[PET-OMat-S (machine-learned potential)] Pd5S2 (palladium sulfide) (space group P-1), Mn_Pd center (10-fold site), sublattice concentration 1/20: energy of substitution = -0.53 eV
[MEAM (force field)] Ti2Pd3 intermetallic (space group Cmcm), (100) facet, 7.0 Å thin film (remark: doubtful): surface energy σ = 2.02 J/m^2
[r²SCAN] PtCu3 (space group Pm-3m), Rh substituting for Pt, 1 in 8: unit-cell edge length a = 3.679 Å, mean dopant-site bond length (CN = 12) = 2.589 Å, atomic volume change ΔΩ/Ω0 = -0.372 %
[HSE] IrCo7 intermetallic (space group Fm-3m), Va_Co^× center (next to 12 Co), 32-atom supercell: electronic density of states near the Fermi level (within about 0.4 eV) = 0.243 states/eV per atom, spin polarisation of the electronic states near the Fermi level = -29.96 %, highest spin magnetic moment among all atomic sites = 2.169 μ_B
[r²SCAN] In4PAs3 (space group R-3m), Va_As^× center (site 2 of 2), 32-atom supercell: mean radial displacement of the defect's first coordination shell (positive outward) = 0.157 Å, maximum atomic displacement in the host lattice = 0.158 Å
[WC] SrO4Cl2, atomically thin sheet: E_vac − E_CBM = 2.14 eV
[optB88-vdW] SbS (space group P-3m1), As_Sb center (site 2 of 3), sublattice concentration 1/24 (remark: doubtful: it includes the strain energy of another functional's geometry): energy of substitution = 0.57 eV
[r²SCAN] Pd3Au4 intermetallic (space group Immm): electronic density of states near the Fermi level (within about 0.2 eV) = 0.439 states/eV per atom
[MACE-MPA-0 (machine-learned potential)] HfMnIrRh (space group F-43m): polycrystalline shear modulus in the Voigt-Reuss-Hill approximation = 49.52 GPa, polycrystalline Young's modulus (Hill) = 137.6 GPa, single-crystal elastic constant C11 = 226.9 GPa, single-crystal elastic constant C12 = 197.2 GPa, single-crystal elastic constant C44 = 104.2 GPa, νH = 0.389
[DD-r2SCANH] SrSbAsO6 (space group P312), Va_O^× center, 27-atom supercell: calculated maximum bandgap in the neighbourhood of the Fermi energy = 5.007 eV, calculated HOMO-LUMO gap = 5.007 eV
[r²SCAN] ZrN (zirconium nitride) (space group P-62m): electronic density of states near the Fermi level (within about 0.4 eV) = 0.552 states/eV per atom
[HSE12] InGa2As2Sb (space group I-4m2), (100) facet, 6.3 Å thin film (remark: doubtful: it includes the strain energy of another functional's geometry): surface energy σ = 0.62 J/m^2